With r2SCAN and r2SCAN+rVV10, we obtain for beta-GaSe in P63/mmc a wavenumber of the highest-lying longitudinal polar phonon of 252 cm⁻¹.